DFT results

- 4H-silicon carbide, F-for-C substitution adjacent to a B-for-C substitution, 4H polytype, charge +2, Cs symmetry, local vibrational mode: the 2nd highest of 2, in a phonon gap: r2SCAN meta-GGA kinetic energy fraction of the mode localized on a Si neighbor at 1.84 Å from the defect B 0.02, polar angle θ of the displacement relative to c (defect B) 61 deg
- monoclinic HfO2 (P21/c), C on O's site next to Zr on Hf's site, charge +4, at a 3-fold site of O, C1 symmetry, local vibrational mode: the 2nd highest of 3, mainly a stretch of O-C: r2SCAN meta-GGA fractional contribution of the defect's carbon atom to the kinetic energy of the mode 0.67, normalized kinetic energy distribution (KED) weight in the mode for a neighboring O atom 1.32 Å away from the defect's C 0.26, normalized kinetic energy distribution (KED) weight in the mode for a neighboring O atom 1.30 Å away from the defect's C 0.05
- gallium nitride, interstitial N adjacent to a Si-for-Ga substitution, charge 0, Cs symmetry, local vibrational mode: the 6th highest of 11: r2SCAN meta-GGA (remark: may lie within the host's longitudinal optical band) fractional contribution to the mode's kinetic energy from the larger contributor of 2 nitrogen atoms 1.79 Å from the defect's silicon 0.35, fractional contribution of the defect's silicon atom to the kinetic energy of the mode 0.18, proportion of the vibrational mode's kinetic energy carried by an N neighbour 1.79 Å away from the Si of the defect (lesser share of 2 such neighbours) 0.12
- alpha-quartz silica, H in an interstitial position adjacent to a Ga-for-Si substitution, charge 0, C1 symmetry, local vibrational mode: the only one, mainly a stretch of O-H: r2SCAN meta-GGA fractional contribution of the defect's hydrogen atom to the kinetic energy of the mode 0.94, normalized kinetic energy distribution (KED) weight in the mode for a neighboring O atom 0.98 Å away from the defect's H 0.06, polar angle θ of the displacement relative to c (defect H) 78 deg
- corundum (alumina), F-for-O substitution adjacent to a C-for-Al substitution, charge 0, C1 symmetry, local vibrational mode: the highest of 2: r2SCAN meta-GGA fractional contribution of the defect's carbon atom to the kinetic energy of the mode 0.74, normalized kinetic energy distribution (KED) weight in the mode for a neighboring O atom 1.49 Å away from the defect's C 0.09, normalized kinetic energy distribution (KED) weight in the mode for a neighboring O atom 1.50 Å away from the defect's C 0.07, normalized kinetic energy distribution (KED) weight in the mode for a neighboring O atom 1.52 Å away from the defect's C 0.05, polar angle θ of the displacement relative to c (defect C) 7 deg
- beta-silicon nitride (P63/m, no. 176), H in an interstitial position adjacent to a Ti-for-Si substitution, charge -2, Cs symmetry, local vibrational mode: the 4th highest of 7, mostly of atoms other than the defect's H: r2SCAN meta-GGA fractional contribution to the mode's kinetic energy from the larger contributor of 2 nitrogen atoms 2.14 Å from the defect's hydrogen 0.38, proportion of the vibrational mode's kinetic energy carried by an N neighbour 2.14 Å away from the H of the defect (lesser share of 2 such neighbours) 0.36, modal KE fraction (nearby Si, higher value of 2) 0.06, mode kinetic energy fraction on the smaller contributor of 2 nearby Si atoms 0.06, kinetic energy fraction of the mode localized on a Si neighbor at 1.74 Å from the defect H 0.03, kinetic energy fraction of the mode localized on a Si neighbor at 1.75 Å from the defect H 0.03
- silicon, B at a substitutional site adjacent to As at a substitutional site, charge 0, C3v symmetry, local vibrational mode: the highest of 2, 2-fold degenerate: r2SCAN meta-GGA fractional contribution of the defect's boron atom to the kinetic energy of the mode 0.80, kinetic energy fraction of the mode localised on the largest contributor of the 3 Si neighbours at 2.09 Å from the defect B 0.06, 2nd largest fractional contribution to the mode kinetic energy among the 3 Si neighbours 2.09 Å away from the B of the defect 0.06, fraction of the mode's kinetic energy on a Si atom 2.09 Å from the defect's B atom (3rd largest fraction among 3 such atoms) 0.06
- germanium, N at a substitutional site, at the measured lattice, charge +1, Td symmetry, local vibrational mode: the only one, 3-fold degenerate: r2SCAN meta-GGA fractional contribution of the defect's nitrogen atom to the kinetic energy of the mode 0.89, kinetic energy fraction of the mode localised on the largest contributor of the 4 Ge neighbours at 2.14 Å from the defect N 0.02, 2nd largest fractional contribution to the mode kinetic energy among the 4 Ge neighbours 2.14 Å away from the N of the defect 0.02, fraction of the mode's kinetic energy on a Ge atom 2.14 Å from the defect's N atom (3rd largest fraction among 4 such atoms) 0.02, kinetic energy fraction of the mode localized on the 4th largest contributor of the 4 Ge neighbors at 2.14 Å from the defect N 0.02
- cubic calcium fluoride, F vacancy adjacent to an O-for-F substitution, charge 0, C2v symmetry, local vibrational mode: the 3rd highest of 3: r2SCAN meta-GGA (remark: may lie within the host's longitudinal optical band) fractional contribution of the defect's oxygen atom to the kinetic energy of the mode 0.34, squared amplitude of the normalised mass-weighted eigenvector on a Ca atom 2.21 Å from the defect O, larger of 2 such values 0.04, lesser of the fractional contributions to the mode kinetic energy from the 2 Ca neighbours 2.21 Å away from the O of the defect 0.04, kinetic energy fraction of the mode localized on a Ca neighbor at 2.28 Å from the defect O 0.02, tilt of the defect O atom's oscillation direction away from ⟨100⟩ 20 deg
- β-gallium oxide (C2/m, no. 12), C-for-O substitution adjacent to a C-for-O substitution, charge -1, at a 3-fold site of O, Ci but nearly C2h symmetry, local vibrational mode: the only one, mainly a stretch of C-C: r2SCAN meta-GGA mode kinetic energy fraction on one of the two defect C atoms 0.50, E_kin(atom)/E_kin(mode) for the other of the two C atoms in the defect 0.50
- InGaZnO4 (P2/m), Si on Ga's site next to a vacancy of In, Ga and Zn ordered in rows, charge -2, C1 symmetry, local vibrational mode: the 2nd highest of 4, mainly a stretch of O-Si: r2SCAN meta-GGA normalized kinetic energy distribution (KED) weight in the mode for a neighboring O atom 1.64 Å away from the defect's Si 0.55, fractional contribution of the defect's silicon atom to the kinetic energy of the mode 0.39
- HfZrO4 (Pc), C on O's site next to interstitial H, polar orthorhombic phase, Hf and Zr in alternate (001) planes, charge +1, at a 3-fold site of O, C1 symmetry, local vibrational mode: the 2nd highest of 4, a bend or wag of H across its bond to C: r2SCAN meta-GGA (remark: the structure may be metastable in r2SCAN) fractional contribution of the defect's hydrogen atom to the kinetic energy of the mode 0.90, fractional contribution of the defect's carbon atom to the kinetic energy of the mode 0.05, normalized kinetic energy distribution (KED) weight in the mode for a neighboring O atom 1.55 Å away from the defect's C 0.04
- bixbyite indium oxide, N in an interstitial position, charge +2, C1 symmetry, local vibrational mode: the highest of 3: r2SCAN meta-GGA fractional contribution of the defect's nitrogen atom to the kinetic energy of the mode 0.63, normalized kinetic energy distribution (KED) weight in the mode for a neighboring O atom 1.34 Å away from the defect's N 0.24, normalized kinetic energy distribution (KED) weight in the mode for a neighboring O atom 1.36 Å away from the defect's N 0.13, tilt of the defect N atom's oscillation direction away from ⟨111⟩ 16 deg